Task: estimate the r2SCAN meta-GGA result for zinc-blende SiC (3C, F-43m) with 3.7% Al substitution on the Si sublattice (1.8×10²¹ dopants/cm³) (neutral dopants on a regular lattice, r2SCAN cell of the dopant-free crystal, SOC off) (remark: the same calculation in HSE06 missed its lab check).
Answer: calculated host band gap change from the same number of free holes alone (jellium countercharge, no dopant atoms) 0.046 eV, optical effective mass m*_opt of the dopant-free host with as many holes and a uniform neutralizing background 0.719 m0 and bare plasma energy of the undoped host with the same number of holes in jellium 1.85 eV

Q: What does r2SCAN + a Boltzmann size-effect model give for orthorhombic Pd2B (No. 58) (monocrystalline with (111) top facet, current flow in the plane of that facet and normal to [10-1], zero surface specularity) (remark: not checked against measurements; its bulk resistivity comes from a calculation that missed its lab check)?
A: The film resistivity ρ at t = 5 nm, T = 295 K is 17.4 μΩ-cm, the film resistivity ρ at t = 10 nm, T = 295 K is 13.9 μΩ-cm and the film resistivity ρ at t = 20 nm, T = 295 K is 11.9 μΩ-cm.

Q: What does DD-PBE0 give for an O2_i molecule in a-In-Ga-Zn-O at an In:Ga:Zn atomic ratio of 2:3:1 (site by a void, relaxed structure for q = 0: triplet O2, zero metal coordination on each O) (remark: a learned potential made the glass; not checked against measurements, and a related check on crystals missed; one site in one model)?
A: The (−2/0) CTL below the CBM is 1.21 eV, the (−1/0) CTL below the CBM is 0.75 eV and the (−2/−1) CTL below the CBM is 1.67 eV.

Q: What does transition-state theory on HSE06-D3(BJ)//r2SCAN+rVV10 give for the reaction [C6H5N]H* + HfCl4 → [C6H5N]HfCl3* + HCl at a full inhibitor layer of aniline (bound by aniline + OH* → C6H6N* + H2O; 2.3 per nm²) on hydroxylated monoclinic ZrO2(-111), with 4.5 bridging OH per nm² (1.33 nm² cell, gas at 10 Pa) (remark: not checked against measurements; a higher saddle may lie on the way; from a constrained structure, not a true saddle; the true top may be higher; with estimated vibrations)?
A: The log k (base 10, k in s⁻¹) for the surface reaction from the adsorbed state at 250 °C is 2.1.

Task: estimate the ωB97X-D3(BJ) result for gaseous RhF⁺ (quartet, cation of: rhodium monofluoride).
Answer: Rh partial atomic charge (Hirshfeld) 1.14 e, F partial atomic charge (Hirshfeld) -0.14 e, Hirshfeld atomic spin population of rhodium 2.56 and Hirshfeld atomic spin population of fluorine 0.44

Task: estimate the HSE06 + Boltzmann transport with a constant relaxation time result for NbRh3 (Pm-3m) (r2SCAN structure) (remark: the same calculation in r2SCAN missed its lab check on Hall coefficients for a constant mean free path).
Answer: normal Hall coefficient at 295 K (low field, negative for n-type conduction) 3.12 ×10⁻¹⁰ m³/C

Task: estimate the r2SCAN+rVV10 result for SiMe3Cl adsorbed on bare NiSi(010), in the setting Pnma, whose b is the shortest axis (not dissociated, surface concentration 0.89E14 cm-2) (remark: the thin slab distorts; the surface is metastable, as it has a lower form; at best metastable, as a reacted form is lower in r2SCAN+rVV10).
Answer: net atoms-in-molecules (Bader) charge on the adsorbate 0.01 e and work function change upon adsorption -1.02 eV

Task: estimate the TASK on r2SCAN geometries result for SiGe:Bi (F-43m, N_Bi = 8.7×10²⁰ cm⁻³, 3.7% of Ge sites) (ordered alloy, neutral dopants in a periodic supercell, undoped r2SCAN lattice parameters, without SOC) (remark: the same calculation in HSE06 missed its lab check).
Answer: calculated shift in band-gap energy when the undoped host is given as many electrons, balanced by a uniform positive background charge -0.029 eV, optical effective mass of the undoped host with the same number of electrons added in a jellium background 0.359 m0 and unscreened Drude plasma energy with the dopants replaced by jellium at the same free-electron density 1.82 eV

Q: What does LAK ΔSCF on r2SCAN geometries give for an In atom (neighbours O at 2.09, 2.11, 2.18, 2.26 and 2.47 Å; H at 1.83 Å; nearest metal In at 3.09 Å; 1.83 Å from the defect) at an O vacancy holding two H (charge 0; as two H on metals; the missing O was bonded to 4 In; nearest metals In at 1.8 Å, In at 2.4 Å, In at 2.5 Å, In at 3.1 Å and In at 3.7 Å) in amorphous form of In2O3 (remark: not checked against measurements; a learned potential made the glass)?
A: The XPS chemical shift ΔE_b of the In 3d level relative to its mean in the defect-free film is -0.11 eV.

Task: estimate the HSE06 on r2SCAN geometries result for a Zn atom (bonded to 3 O; to 4 O without the defect; 1.62 Å from the defect) at an O vacancy (charge 0; the missing O was bonded to 1 In, 1 Ga and 1 Zn; nearest metals Zn at 1.6 Å, Ga at 1.9 Å, In at 1.9 Å, Ga at 2.6 Å and Ga at 3.0 Å) in amorphous form of InGaZnO4 (remark: such values missed their lab check; a learned potential made the glass).
Answer: ⁶⁷Zn NMR quadrupolar coupling parameter C_Q 15.1 MHz

Q: What does PBEsol ΔSCF on HSE06 geometries give for an N atom (bonded to 1 H at 1.02 Å and 3 Ga at 1.90 to 1.94 Å; 1.0 Å into the GaN from the interface) in a stack of Si3N4-covered GaN(1-100) (remark: atoms' shifts narrowly missed their lab check; one small model of the interface)?
A: The E_B − ⟨E_B⟩ for N 1s (average taken inside the GaN) is 0.48 eV, the nitrogen 1s binding energy shift excluding final-state effects, measured from the average line inside the GaN is -0.07 eV and the core-hole screening contribution to the N 1s shift with respect to the average line in the interior of the GaN is 0.55 eV.

Q: What does RPBE//rev-vdW-DF2 give for the reaction SiI3CH3* → SiI2CH3* + I* on Si-terminated tetragonal WSi2(112) (remark: the reactant is unbound in this method, so this means little)?
A: The E_TS − E_IS, with the adsorbed reactant as initial state is 0.31 eV.

Q: What does r2SCAN on HSE06 geometries give for substitutional C on the O site (C_{O}) in rutile tin dioxide (No. 136) (charge -1, spin 1/2, about C2v symmetry, nucleus: Sn with 6 O at 1.99 to 2.08 Å, 4.72 Å from the atom with the most spin) (remark: the isotropic part lacks core polarization)?
A: The Fermi contact term of the ¹¹⁹Sn hyperfine interaction is 52.8 MHz and the anisotropic ¹¹⁹Sn hyperfine coupling constant b (A∥ = a + 2b) is 0.88 MHz.

Q: What does r2SCAN+rVV10 give for charge-compensated W-doped polar orthorhombic HfO2 (Pca2_1) with W on 6.25% and vacancies on 3.12% of the cation sites (zero pressure, single Hf29W2O64 SQS realization, uniform (no nucleation or domain walls) switching through the tetragonal phase) (remark: the tetragonal structure is distorted)?
A: The average anion displacement relative to the cations is 0.575 Å and the effective charge per anion over the polarisation reversal path is -1.93 e.

Task: estimate the DFT-LDA result for silicon-doped tetragonal-phase Hf0.5Zr0.5O2 (P42/nmc), doping level 6.25% of cation sites (lattice-matched to the polar phase's (001) plane under +2% biaxial strain, own minimum-energy orientation, cation disorder from a single Hf15Zr15Si2O64 SQS) (remark: not checked against measurements; the tetragonal cell is distorted, and is tetragonal only on average).
Answer: ε_∞ (mean) 5.12

Task: estimate the r2SCAN-D4//ωB97X-D3(BJ) result for the reactant adduct in the vapor-phase ligand-exchange step NbF5 + AlH(CH3)2 → NbHF4 + Al(CH3)2F (S = 0) (remark: not checked against measurements).
Answer: H − H(separated reactants) at 298 K -100.8 kJ mol⁻¹

Q: What does B2GP-PLYP-D3(BJ)//ωB97X-D3(BJ) give for the gas-phase ion-pair formation e⁻ + GaMe(tBu) → Ga(tBu)⁺ + CH3⁻ + e⁻ (remark: not checked against measurements)?
A: The thermochemical threshold E_th(0 K) is 8.25 eV.

Q: What does harmonic transition-state theory on optB88-vdW//rev-vdW-DF2 give for MoO2Cl* decomposition to MoO2* + Cl* over Mo/N-terminated β-Mo2N(001) (remark: the same calculation in rev-vdW-DF2 missed its lab check on barriers)?
A: The log10 k_f(200 °C) in s⁻¹ is 7.9, the log10 k_f(300 °C) in s⁻¹ is 8.8, the log10 k_f(400 °C) in s⁻¹ is 9.4 and the log10 of the reverse reaction rate per site in s⁻¹ at unit coverages and 300 °C is 5.4.

Q: What does transition-state theory on ωB97M-V//PBE0-D3(BJ) with Lindemann falloff give for the gas-phase reaction SiCl3OCH(CH2N(CH3)2)(CH3) → CH3N(CH3)CH2CHCH2 + SiCl3OH (remark: this method missed its lab check on main-group rates)?
A: The log10 k (s⁻¹) at 300 °C in 100 Pa N2 is -7.6.

Q: What does a collision-limit estimate on CCSD(T)//PBE0-D3(BJ) give for the gas-phase reaction LiCl → Li + Cl (remark: not checked against measurements)?
A: The upper-limit estimate of log10(k_∞ / s⁻¹) at T = 200 °C is -35.9, the upper-limit estimate of log10(k_∞ / s⁻¹) at T = 300 °C is -27.0 and the upper-limit estimate of log10(k_∞ / s⁻¹) at T = 400 °C is -20.7.

Q: What does r2SCAN meta-GGA give for ZrO2 (polar orthorhombic, No. 29) doped with Sr and Mo on 6.25% and 6.25% of the cation sites respectively (unstressed, one Zr28Sr2Mo2O64 special quasi-random structure, single-domain, long axis labelled 1, positive 3 along the polarization relative to the fluorite parent phase) (remark: not checked against measurements; the polar phase is strongly distorted; functionals disagree widely)?
A: The piezoelectric tensor component e33 is -6.66 C/m2.

Task: estimate the ωB97X-D3(BJ) result for gaseous P(NH2)2⁺ (singlet, cation of: diamidophosphorus).
Answer: central atom–ligand distance d(P–N) 1.608 Å and angle N-P-N 104 degrees

Task: estimate the r2SCAN on r2SCAN+rVV10 geometries result for a surface Al atom (bonded to 5 O, and to O of the adsorbate; 1.9 Å below the adsorbate-free surface's top heavy atom) beside intact adsorbed MeSO3H on amorphous Al2O3 with 7.2 OH groups/nm² (surface coverage 0.90 nm⁻²) (remark: one small patch, and a learned potential made the glass; the surface is metastable, as it has a lower form; at best metastable, as a reacted form is lower).
Answer: ground-state partial charge on Al from Bader analysis 2.53 e and Bader charge on Al in the core-hole state, including the charge of the hole 2.98 e

Q: What does r2SCAN + Boltzmann transport with a constant mean free path give for rhombohedral MgZr2 (No. 166) (r2SCAN-relaxed structure) (remark: this method missed its lab check; the mean Hall coefficient's sign depends on the scattering that is assumed; so anisotropic that a polycrystal's value can lie far from the mean)?
A: The ordinary low-field Hall coefficient R_H for B ∥ a at 295 K (negative for electrons) is -3.06 ×10⁻¹⁰ m³/C, the 295 K low-field ordinary Hall coefficient (B along c, electrons negative, holes positive) is -4.46 ×10⁻¹⁰ m³/C and the ordinary ⟨R_H⟩ (295 K, B → 0, orientation average) is -3.53 ×10⁻¹⁰ m³/C.